Calculated properties

As measured, MoN (phase not stated) has a density of 9180 kg/m³. We ran PBE on MoN (Pm-3m) and found that its density is 7.90 g/cm³, its cohesive energy is 6.15 eV/atom and its states at Fermi level is 0.43 per eV per atom.

We ran r2SCAN+U on CrP2O6 (C2/c) and found that its density is 3.02 g/cm³ and its energy above competing phases is 51 meV/atom.

When Al8W4Sc (I4/mmm) is calculated with r2SCAN, the largest atomic moment is 0.05 μB, the magnetisation is 0.02 T, the size of the spin polarisation at Fermi level is 3 % and the lead of parallel spins over the best other order is 1 meV per magnetic atom.

When LiMgCu (I4mm) is calculated with r2SCAN, the density is 3.38 g/cm³, the energy above competing phases is 78 meV/atom, the cohesive energy is 2.40 eV/atom and the states at Fermi level is 0.34 per eV per atom.